DFT results

compound & system & method & remark & energy relative to AbA Bc stacking [meV per unit cell] & vdW gap d_vdW (atomic plane to atomic plane) [angstrom] & electrostatic potential of the top vacuum region relative to the bottom one [mV] & rigid-layer LBM frequency [cm⁻¹] \\
\hline
a parallel bilayer of boron phosphide on MoS2 in AbA Ca stacking & sites lettered from the bottom, anions in capitals, strained to a common lattice & LDA & not checked against measurements & 45.48 & 3.493 & 236.4 & 49.0 \\